First-principles data

crystal & method & change in n-type Schottky barrier height [eV] & change in volume relative to the undoped structure [Å³] \\
\hline
B for Si in plane 3 (site 4, with 4 Si as neighbours) at a contact of amorphous Co0.50Si0.50 on Si, sample 3 & r2SCAN (VASP, relaxed) & 0.497 & -11.9 \\